First-principles data

| Compound | Space group | Case | Theory | Remark | Result |
|---|---|---|---|---|---|
| IrAl₃ | P6₃/mmc | free-standing 0.21 nm thick (11-20) film, 1-atomic-layer slab | PBEsol on rescaled r2SCAN geometries | not checked against measurements; partly reconstructed from the ideal cut | energy ΔE above the bulk crystalline phase (T = 0 K) 1.452 eV atom⁻¹; excess energy normalized by the nominal surface area at 0 K 1.63 J m-2 |
| Ta₂N (ditantalum nitride) | P3̄m1 | free-standing 3.92 nm thick (0001) film, 24-atomic-layer slab, Ta-terminated on both sides, unrelaxed spacing of 1.26 Å to the subsurface N layer | RPBE on rescaled r2SCAN geometries | not checked against measurements | energy ΔE above the bulk crystalline phase (T = 0 K) 0.121 eV atom⁻¹; excess energy normalized by the nominal surface area at 0 K 2.78 J m-2 |
| RhSi (rhodium silicide) | Pnma | free-standing 0.79 nm diameter [100] nanowire, 20 atoms per unit cell, composition Rh₁₀Si₁₀ | PBEsol on rescaled r2SCAN geometries | not checked against measurements; partly reconstructed from the ideal cut | energy ΔE above the bulk crystalline phase (T = 0 K) 0.958 eV atom⁻¹; excess energy normalized by the nominal surface area at 0 K 2.24 J m-2 |
| HfAl₃ | I4/mmm | free-standing 1.16 nm thick (101) film, D0₂₂ phase, N = 13 layers, Al-terminated both sides, cut at 0.90 Å above the next Al layer | PBEsol on rescaled r2SCAN geometries | not checked against measurements; partly reconstructed from the ideal cut | energy per atom relative to the bulk crystal at 0 K (excess atoms referenced to Al metal) 0.291 eV atom⁻¹; excess energy normalised by nominal surface area (T = 0 K, extra atoms referred to aluminum metal) 1.60 J m-2 |
| HfN (hafnium nitride) | Fm3̄m | free-standing 0.45 nm thick (100) film, 2-atomic-layer-thick film | PBEsol on rescaled r2SCAN geometries | not checked against measurements | energy ΔE above the bulk crystalline phase (T = 0 K) 0.555 eV atom⁻¹; excess energy normalized by the nominal surface area at 0 K 1.77 J m-2 |
| AuAl2 | Fm-3m | free-standing 1.49 nm thick (110) film, 7 atomic layers | PBEsol on rescaled r2SCAN geometries | not checked against measurements | energy ΔE above the bulk crystalline phase (T = 0 K) 0.202 eV atom⁻¹; excess energy normalized by the nominal surface area at 0 K 1.34 J m-2 |
| Al₃Pd₂ | P3̄m1 | free-standing 3 nm thick (10-10) film, atomic layers: 25, termination: Al on both faces | RPBE on rescaled r2SCAN geometries | not checked against measurements | energy per atom relative to the bulk crystal at 0 K (excess atoms referenced to Al metal) 0.082 eV atom⁻¹; excess energy normalised by nominal surface area (T = 0 K, extra atoms referred to aluminum metal) 1.21 J m-2 |
| TaC (tantalum carbide) | Fm3̄m | free-standing 2.23 nm thick (100) film, 10-atomic-layer-thick film | RPBE on rescaled r2SCAN geometries | not checked against measurements | energy ΔE above the bulk crystalline phase (T = 0 K) 0.084 eV atom⁻¹; excess energy normalized by the nominal surface area at 0 K 1.33 J m-2 |
| Al₃Pt₂ | P3̄m1 | free-standing 1.9 nm thick (10-10) film, atomic layers: 16, termination: Al on both faces | r2SCAN meta-GGA | not checked against measurements | energy per atom relative to the bulk crystal at 0 K (excess atoms referenced to Al metal) 0.144 eV atom⁻¹; excess energy normalised by nominal surface area (T = 0 K, extra atoms referred to aluminum metal) 1.37 J m-2 |